DFT results

1. a-HfO2 with an OH site density of 6.7 sites/nm², reaction O-H* + Hf(MeCp)2Me(OMe) → O-Hf(MeCp)2Me* + MeOH (Hf(MeCp)2Me(OMe) = methoxo(methyl)bis(methylcyclopentadienyl)hafnium) at a full inhibitor layer of acetylacetone (enol) (bound by Hacac + OH* → C5H7O2* + H2O; 3.3 per nm²), less one molecule per cell,, supercell area of 1.19 nm²: optB88-vdW//r²SCAN+rVV10 (remark: not checked against measurements; a surface atom is drawn up, over an unknown barrier; one patch of a glass that a learned potential made) overall reaction energy, separated reactants to separated products 0.33 eV
2. reaction Mo((CH3)3CN)2(N(CH3)2)2* → Mo((CH3)3CN)2(N(CH3)2)* + N(CH3)2* on Si-terminated hexagonal MoSi2(10-11): optB88-vdW//rev-vdW-DF2 (remark: this method puts whole depositions too far uphill) reaction energy with each species adsorbed separately -1.60 eV
3. CH2CHCH2* + O* → CH2CCH2* + OH* step on the (111) surface of Mo: optB88-vdW//rev-vdW-DF2 (remark: not checked against measurements) reaction energy with each species adsorbed separately 0.54 eV
4. HCOOH* dissociation to HCOO* + H* on CO/Rh(111) with 6.0 CO species/nm², A = 1.01 nm²: rev-vdW-DF2 (remark: not checked against measurements) reaction energy with each species adsorbed separately -0.39 eV
5. a-Si3N4 with 4.3 NH2/nm² and 4.3 NH/nm², reaction [C3H6Cl2Si]H* + RuO4 → [C3H6Cl2Si]ORuO2(OH)* at a full inhibitor layer of trichloro(propyl)silane (bound by Si(nPr)Cl3 + H* → SiC3H7Cl2* + HCl; 2.6 per nm²), less one molecule per cell,, supercell area of 1.16 nm²: r²SCAN+rVV10 (remark: not checked against measurements; its edge-sharing tetrahedra may be unusually reactive; one patch of a glass that a learned potential made; the slab has a lower form) ΔE, separated reactants → adsorbed products -1.12 eV
6. the reaction Ta(Cp)* → Ta(cyclo[CCHCHCHCH])* + H* on Si-terminated TaSi2(10-12): optB88-vdW//rev-vdW-DF2 (remark: this method puts whole depositions too far uphill) reaction energy with each species adsorbed separately 0.26 eV
7. SiH3F* → SiH3* + F* on the Si/Ti-terminated C54-TiSi2(131) surface (lattice parameters a < b < c): rev-vdW-DF2 (remark: not checked against measurements) reaction energy with each species adsorbed separately -1.03 eV
8. α-quartz SiO2(0001) with a geminal silanol density of 9.7 nm⁻², etch step (*O)2SiF2 + Cl2(g) → (*O)SiClF2 + *OCl (Cl2 breaking the Si-O back bond), in-plane cell area of 1.44 nm²: rev-vdW-DF2//r²SCAN+rVV10 (remark: not checked against measurements; a ligand bridges two atoms, which the equation doesn't show) product energy relative to the separated reactants 1.98 eV
9. Ru (0001), bare, reaction HfCl4 → HfCl3* + Cl* at a full inhibitor layer of hexanethiol (bound by HexSH → C6H13S* + ½ H2; 5.7 per nm²), less one molecule per cell,, supercell area of 1.57 nm²: r²SCAN+rVV10 (remark: not checked against measurements; the inhibitors move aside, over an unknown barrier) ΔE, separated reactants → adsorbed products -1.19 eV
10. hydroxylated wurtzite ZnO(0001) surface with a bridging OH density of 5.6 nm⁻², reaction OH* + CF3COOH → O2CCF3* + H2O (surface group's replacement), surface supercell of 1.08 nm²: HSE06-D3(BJ)//r²SCAN+rVV10 (remark: not checked against measurements; the polar slab has an unscreened field) energy change from the separated reactants to the separated products, at the energetically preferred site found -1.44 eV
11. CH3* → CH2* + H* on the Si-terminated CoSi2(111) surface: rev-vdW-DF2 (remark: not checked against measurements) reaction energy with each species adsorbed separately 0.32 eV
12. reaction CH3CCH* → CH3CC* + H* on Ru/Si-terminated CsCl-type RuSi(110): optB88-vdW//rev-vdW-DF2 (remark: not checked against measurements) reaction energy with each species adsorbed separately 0.32 eV